DFT results

| Crystal | Space group | Theory | Result |
|---|---|---|---|
| Hg2Zn2S3Te | P3m1 | DFT (PBEsol) | C44 14.21 GPa; isotropic Poisson ratio (VRH) 0.363; longitudinal sound velocity vl (polycrystalline) 3.525 km s⁻¹; vt (polycrystal) 1.633 km s⁻¹; Debye temperature (elastic) 189.4 K |
| MgYNS | R-3m | HSE06+D3(BJ) | computed direct gap Eg,dir 3.116 eV; harmonic mean of the directional hole effective masses 1.005 m₀ |